Computed values

monoclinic GeSi₂N₄ in Cc
functional: PBE
remark: doubtful
ΔHf: -0.65 eV per atom

3R-MoSSe
functional: r2SCAN
remark: doubtful: it includes the strain energy of another functional's geometry
ΔHf: -0.86 eV per atom

beta-zirconium nitride chloride, atomically thin sheet, thickness 1 layer
functional: SevenNet-0+D3(BJ) (machine-learned potential)
ΔHf: -1.89 eV per atom

rhombohedral MnNiS₂ in R3̄m
functional: PET-OMat-S (machine-learned potential)
ΔHf: -0.38 eV per atom

GaAlAsBi in R3m
functional: PBE+D3(BJ)
ΔHf: -0.04 eV per atom

orthorhombic Y₂Sc₃N₅ in Immm
functional: PBEsol
ΔHf: -1.96 eV per atom

rhombohedral Cr₃Mo₃Si₂ in R32
functional: LDA
remark: doubtful: it includes the strain energy of another functional's geometry
ΔHf: -0.28 eV per atom

YGaO3 in I4/mcm
functional: LAK
remark: doubtful: it includes the strain energy of another functional's geometry
ΔHf: -2.94 eV per atom

Ge9Sn2C in Cm
functional: PBEsol
ΔHf: 0.20 eV per atom

rhombohedral Cd₂TiSnO₆ in R3
functional: PBEsol
ΔHf: -1.92 eV per atom

tetragonal CdAlGaSe₄ in I4̄
functional: PBEsol
ΔHf: -0.68 eV per atom

orthorhombic Mo₂SSe₃ in Pmn2₁
functional: r2SCAN+rVV10
remark: doubtful: it includes the strain energy of another functional's geometry
ΔHf: -0.83 eV per atom

3R-Nb₂CS₂
functional: PBE+D3(BJ)
ΔHf: -1.01 eV per atom

Ga4Al2SbP2N3 in Pm
functional: PET-MAD-S 1.6 (machine-learned potential)
ΔHf: -0.39 eV per atom

KAu4Ge2 in I4/mcm
functional: PBE
ΔHf: -0.13 eV per atom

hexagonal HfReSi in P6̄2m
functional: PBEsol
ΔHf: -0.83 eV per atom